Calculated properties

- Al (Fm-3m), cleavage through a sheet of interstitial H in the (111) plane, 7.26 H per nm² or 1 per 2 primitive cells of the plane, neutral cell, cut between atomic planes 2.30 Å apart: r²SCAN change in relaxed work of separation per H atom (bulk-to-surface segregation energy, negative if embrittling) -0.62 eV, relative change in relaxed W_sep vs. the pure crystal -38.3 %
- single Ni adatom on free-standing monolayer h-BN containing a B monovacancy with its 3 edge atoms substituted by O, at the relaxed adatom position: r2SCAN+rVV10 (remark: this method missed its lab check) out-of-plane distance from the centre plane of the sheet 1.71 Å
- bond scission in SiI₂CH₃* giving CH₃* and SiI₂* on C49-TiSi₂(021) terminated by Si atoms (lattice constants a < c < b): r2SCAN+rVV10//rev-vdW-DF2 (remark: the same calculation in rev-vdW-DF2 missed its lab check; further bonds break past the saddle) activation barrier relative to the adsorbed reactant 1.60 eV
- Sn in place of one Si atom 3.0 Å below the Co/Si-terminated CoSi(100) surface: r2SCAN+rVV10 on rescaled rev-vdW-DF2 geometries (remark: the same calculation in rev-vdW-DF2 missed its lab check on pure metals; the slab may have a lower magnetic state; the clean slab may be magnetic) substitution energy referenced to solid α-Sn and solid Si 2.56 eV
- adsorbate-free Ir (111) facet, W atom (in Cl5W; bonded to 5 Cl, and to 3 Ir of the surface) of reacted WCl6 (split into Cl5W (on Ir) and Cl (on Ir)), adsorption density 0.98 nm⁻²: r2SCAN on r2SCAN+rVV10 geometries (remark: other products may be lower) ground-state partial charge on W from Bader analysis 1.83 e, Bader charge of W with the core hole (hole charge included) 1.35 e, Bader electrons gained by the adsorbate upon core-hole creation (overestimates the charge transfer) 1.26
- α-PbO2-type GeO2, fully relaxed: r2SCAN+rVV10 (remark: this method missed its lab check; the α-PbO2-type cell's phonons weren't tested) total energy referenced to the rutile polymorph 99.3 meV per formula unit
- Cu at the Σ17 [001] (530) STGB in Mo (bcc), areal solute density 1.15 atoms/nm²: RPBE (remark: the same calculation in r2SCAN missed its lab check) most negative segregation energy among the sites, from the most stable site in bulk Mo (negative = attractive) -0.77 eV
- amorphous SiO₂ surface at a coverage of 4.1 OH per nm², C atom (bonded to 3 H and Al; C-Al 2.01 Å) of intact adsorbed AlMe3, adsorption density 0.69 nm⁻²: r2SCAN ΔSCF on r2SCAN+rVV10 geometries (remark: its lab check passed, but had no case like this; one small patch, and a learned potential made the glass; the surface is metastable, as it has a lower form; at best metastable, as a reacted form is lower) binding energy Eb of the carbon 1s level with respect to the vacuum level of the surface without adsorbates (calibrated to one measured line) 288.65 eV